DFT results

crystal	system	functional	remark	result
amorphous Si3N4 with 4.3 NH2 and 4.3 NH per nm²	surface N atom (bonded to H and 2 Si, and to Ru of the adsorbate; donating an H bond to N; 2.0 Å below the adsorbate-free surface's top heavy atom) beside intact adsorbed RuO4, coverage 0.86 per nm²	r2SCAN+rVV10	one small patch, and a learned potential made the glass; the surface is metastable, as it has a lower form; a bond of the surface opens	bond length N-H 1.03 Å; shortest bond length N-Si 1.75 Å; longest bond length N-Si 1.79 Å; bond length N-Ru (to the adsorbate) 2.36 Å; hydrogen-bond length from H to its acceptor (donated to N) 2.26 Å
dehydrated amorphous SiO₂ surface exposing strained silicon atoms and bearing 1.4 free OH groups per square nanometer	N atom (bonded to 2 H and N) of intact adsorbed N2H4, surface coverage 0.69 nm⁻²	r2SCAN+rVV10	one small patch, and a learned potential made the glass; the surface is metastable, as it has a lower form	bond length N-H 1.02 Å; bond length N-N 1.46 Å; height above the adsorbate-free surface's top heavy atom 0.5 Å
AlN(0001) with 0.75 ML NH₂ and 0.25 ML NH₃ together capping every top Al atom	surface N atom (bonded to 2 H and Al, and to Hf of the adsorbate; donating 2 H bonds to N; 0.1 Å below the adsorbate-free surface's top heavy atom; one of 3 alike) beside intact adsorbed HfCl4, surface coverage 1.00 nm⁻²	r2SCAN+rVV10	the slab has an unscreened polarization field	bond length N-H 1.02 Å; bond length N-Al 1.88 Å; bond length N-Hf (to the adsorbate) 2.33 Å; shortest hydrogen-bond length from H to its acceptor (donated to N) 2.33 Å